Crystal & Symmetry & Case & Method & Remark & Result \\
\hline
Br1 I1 Mg4 N2 & R-3m & - & HSE & - & theoretical direct band gap 1.334 eV; harmonic mean of the directional hole effective masses 0.354 m_0 \\
CuF3 & P6322 & -1% biaxial strain in the (10-10) plane & BLYP+D3(BJ) & without LO-TO splitting & maximum zone-center phonon frequency (no LO-TO splitting) 487 cm^-1 \\
Au2CrO2 & P-3m1 & +1% biaxial strain in the (0001) plane & MS-PBEl & doubtful: the k-mesh, or the interpolation on it, may be too coarse & magnetic moment per atom 0.54 μ_B/atom \\
RbY2TlS4 & P-6m2 & - & BEEF-vdW & without LO-TO splitting & maximum zone-center phonon frequency (no LO-TO splitting) 300 cm^-1 \\
Au1 Ir4 Pd1 Zn6 & I4/mmm & +2% uniaxial strain along [001] & HSEsol & - & DOS within ~0.4 eV of E$_{F}$ 0.279 states/eV per atom; strain energy per atom 2.620 meV atom⁻¹; uniaxial stress σ (positive in tension) 2.985 GPa \\
O3 Sr1 Zn2 & Cmmm & - & r²SCAN & - & average electron effective mass 0.35 m_0 \\
B1 Li1 Mg1 N2 & I-4m2 & - & OFR2 & - & theoretical direct band gap 3.518 eV \\
W2IrPt & Cmmm & - & rSCAN & doubtful & mean magnitude of the group velocity on the Fermi surface 5.022 10⁵ m/s \\
TiMo4 & R-3m & on the lattice of CrMo4 & GGA-PBEsol & without LO-TO splitting & maximum zone-center phonon frequency (no LO-TO splitting) 304 cm^-1 \\
Ga2AlB2Sb5 & R3m & - & rVV10 & - & cell volume per atom 25.7 A^3/atom \\
F1 H4 Na5 & R-3m & - & r²SCAN & - & cell volume per atom 13.4 A^3/atom \\
SrAl2Te4 & P4/nbm & -2% biaxial strain in the (110) plane & GGA-PBEsol & without LO-TO splitting & maximum zone-center phonon frequency (no LO-TO splitting) 367 cm^-1 \\
Co1 Fe1 La2 O6 & R-3 & - & r2SCAN+rVV10 & - & magnetic moment per atom 0.50 μ_B/atom \\
Al3 Ca1 Fe2 & P4/mmm & - & DFT-LDA & doubtful: it relaxed to a cell whose proportions differ from the given one's by over 8% & DOS within ~0.2 eV of E$_{F}$ 0.929 states/eV per atom; near-E$_{F}$ spin polarization -49.40 %; maximum site-projected spin moment 0.485 μ_B \\
Ca4 La1 Mg1 & P4/mmm & on the lattice of SrCa4Mg & r²SCAN & - & ρλ product along [001] 44.66 10⁻¹⁶ Ω m² \\
Se1 Si2 & Cmcm & at 2 GPa & r2SCAN+rVV10 & - & lowest zone-centre optic mode frequency (negative when imaginary) 57.35 cm^-1 \\
At3 Ga2 & I4$_{1}$/amd & - & vdW-DF-cx & doubtful: the k-mesh, or the interpolation on it, may be too coarse & DOS within ~0.2 eV of E$_{F}$ 0.134 states/eV per atom \\
Co3 Ta4 & P6/mmm & - & r²SCAN & - & DOS within ~0.2 eV of E$_{F}$ 0.874 states/eV per atom \\
Ca3 S2 Se1 & P-3m1 & - & WC & - & average electron effective mass 0.41 m_0 \\
hexagonal MnCoGe & P63/mmc & +1.5% uniaxial strain along [11-20] & GGA-PBEsol & without LO-TO splitting & maximum zone-center phonon frequency (no LO-TO splitting) 299 cm^-1 \\
Ba1 S3 & Aea2 & - & PET-OMat-S+D3(BJ) (machine-learned potential) & - & formation enthalpy -1.22 eV per atom \\
Ir4 Ni1 Si2 & R-3m & +3% biaxial strain in the (0001) plane & GGA-PBEsol & - & DOS within ~0.2 eV of E$_{F}$ 0.635 states/eV per atom; strain energy per atom 36.07 meV atom⁻¹; mean in-plane normal stress in the tension-positive convention 13.68 GPa \\
Ga3B4P7 & I-4m2 & at 3 GPa & HSE & - & relative volume change -2.237 % \\
Hf3Ru2Ni & P4/mmm & on the lattice of Hf3Ru2Ir & r²SCAN & - & mean nearest-neighbor separation 2.801 Å; mean Ni-site bond distance (CN = 8) 2.782 Å \\